First-principles data

mTASK predicts that LuBrI2 in P21/m, no. 11 ((010)-plane biaxial strain: -1.5%) has a calculated smallest direct gap of 4.166 eV.